First-principles data

Within derived from Berry phases for the Born charges (r2SCAN+U), Mo2CaO4 (space group Fd-3m, no. 227) is found to have a maximum principal value of the molybdenum Born effective charge tensor of 4.70 e. Within derived from Berry phases for the Born charges (r2SCAN+U), MoFeLaCaO6 (space group Pc, no. 7) is found to have a maximum principal value of the molybdenum Born effective charge tensor of 5.62 e.